A freestanding sheet of Sn1 Te2 Zn1 (No. 160) (2 layers) was studied in rev-vdW-DF2, where its electron effective mass equals 0.34 m0.

Within DFT-PBE, In1 Sb1 Te3 (No. 9) is found to have a mean atomic volume of 38 Å³/atom.